PET-MAD-S 1.6 (machine-learned potential) gives CsZnBiF6 (P312) (remark: without LO-TO splitting) a top optical phonon of 432 cm-1.
GGA-PBEsol predicts that Ta2GeC (R3m) (remark: without LO-TO splitting) has a top optical phonon of 650 cm-1.